Task: estimate the r2SCAN meta-GGA result for La4Sb3O4 (space group Amm2).
Answer: number of electrons in occupied 5d states per La atom 1.4, barycentre of the filled part of the La 5d band referenced to the Fermi energy -3.84 eV, number of electrons in occupied 4f states per La atom 0.2, barycentre of the filled part of the La 4f band referenced to the Fermi energy -3.13 eV, number of electrons in occupied 5s states per Sb atom 1.7 and barycentre of the filled part of the Sb 5s band referenced to the Fermi energy -8.97 eV

Q: What does r2SCAN meta-GGA give for Ag10In6Ga (space group P-31m)?
A: The real part ε1 of the complex permittivity for 633 nm light is -22 and the ε2 at 633 nm is 21.

Q: What does r2SCAN meta-GGA give for Eu3(BO3)2F3 (space group C2/c)?
A: The convex hull distance ΔE_hull is 31 meV/atom, the cohesive energy is 6.03 eV atom⁻¹ and the density is 6.32 g/cm3.

Q: What does r2SCAN meta-GGA give for cubic Na6O5PI (space group F-43m)?
A: The convex hull distance ΔE_hull is 9 meV/atom, the cohesive energy is 3.95 eV atom⁻¹, the density is 2.94 g/cm3 and the energy of formation including the spin-orbit interaction is -1.997 eV atom⁻¹.

Task: estimate the HSE06 hybrid DFT result for monoclinic RhNaF6 (space group C2/m).
Answer: theoretical lowest direct bandgap 1.95 eV

Task: estimate the r2SCAN meta-GGA result for Tl4PbCdO8 (space group R3m).
Answer: number of electrons in occupied 6s states per Tl atom 1.0, barycentre of the filled part of the Tl 6s band referenced to the Fermi energy -6.46 eV, number of electrons in occupied 6p states per Tl atom 0.7, barycentre of the filled part of the Tl 6p band referenced to the Fermi energy -4.61 eV, number of electrons in occupied 6s states per Pb atom 1.1 and barycentre of the filled part of the Pb 6s band referenced to the Fermi energy -8.76 eV

Q: What does r2SCAN meta-GGA give for orthorhombic SnAu3Mg2La3 (space group Amm2)?
A: The ħω_p is 2.61 eV, the Fermi velocity vF (rms) is 3.54 ×10⁵ m/s, the ρλ is 27.1 ×10⁻¹⁶ Ω m², the lowest Drude plasma frequency is 1.87 eV, the maximum plasma energy ħω_p is 3.50 eV and the ρλ product along the best axis is 15.8 ×10⁻¹⁶ Ω m².

Task: estimate the r2SCAN meta-GGA result for rhombohedral Zn3AuNa2 (space group R-3m).
Answer: zz component of the Na electric-field-gradient tensor in its principal axis system 0.09 ×10²¹ V/m², EFG asymmetry parameter η at the Na site 0.00, modulus of the sodium nuclear quadrupole coupling e²Qq/h 0.222 MHz, position of the highest-frequency peak in the sodium NQR spectrum 0.111 MHz, zz component of the Zn electric-field-gradient tensor in its principal axis system -4.01 ×10²¹ V/m² and EFG asymmetry parameter η at the Zn site 0.39

Task: estimate the r2SCAN meta-GGA result for Sr(BF4)2 (space group C2/m).
Answer: dE_g/dP 128 meV/GPa, theoretical change in band gap per unit volumetric strain -4.60 eV, theoretical direct band gap deformation potential ∂Eg,dir/∂ln V -4.90 eV and modulus of hydrostatic compression 36.0 GPa

Q: What does r2SCAN meta-GGA give for cubic Al4NbY (space group F-43m)?
A: The CIE L* is 80, the a* coordinate in CIELAB color space is 0.00, the b* is 1 and the chroma in the CIE L*a*b* colour space is 1.

Task: estimate the r2SCAN meta-GGA result for Cr3NiSb4 (space group P-3m1).
Answer: average Bader volume of Cr 12.8 Å³, average Bader volume of Ni 13.7 Å³ and average Bader volume of Sb 27.1 Å³

Q: What does r2SCAN meta-GGA give for orthorhombic GaFeTa (space group Imma)?
A: The zz component of the Ga electric-field-gradient tensor in its principal axis system is 6.09 ×10²¹ V/m², the EFG asymmetry parameter η at the Ga site is 0.47, the modulus of the gallium nuclear quadrupole coupling e²Qq/h is 25.2 MHz and the position of the highest-frequency peak in the gallium NQR spectrum is 13.0 MHz.

Q: What does r²SCAN+U give for monoclinic TiNaP2O7 (space group P21/c)?
A: The VB effective density of states at 300 K is 6.2e+20 cm⁻³, the separation of the two highest valence bands in the VBM spin channel is 0.00 eV and the energy spacing ΔE between the α- and β-spin valence-band tops is 2.69 eV.

Q: What does r2SCAN meta-GGA give for trigonal AlCrV (space group P3m1)?
A: The number of electrons in occupied 3d states per V atom is 4.0, the barycentre of the filled part of the V 3d band referenced to the Fermi energy is -1.20 eV, the number of electrons in occupied 3d states per Cr atom is 5.2, the barycentre of the filled part of the Cr 3d band referenced to the Fermi energy is -1.61 eV, the number of electrons in occupied 3p states per Al atom is 2.5 and the barycentre of the filled part of the Al 3p band referenced to the Fermi energy is -3.06 eV.

Q: What does r2SCAN meta-GGA give for Zr3Ag4Zn2 (space group Cccm)?
A: The number of electrons in occupied 4d states per Zr atom is 3.4, the barycentre of the filled part of the Zr 4d band referenced to the Fermi energy is -1.89 eV, the number of electrons in occupied 4d states per Ag atom is 9.7, the barycentre of the filled part of the Ag 4d band referenced to the Fermi energy is -5.42 eV, the number of electrons in occupied 3d states per Zn atom is 10 and the barycentre of the filled part of the Zn 3d band referenced to the Fermi energy is -7.55 eV.

Task: estimate the r²SCAN+rVV10 result for trigonal TaSeS (space group P-3m1).
Answer: volume scaling exponent of the magnetic moment 0.82 and modulus of hydrostatic compression 35.4 GPa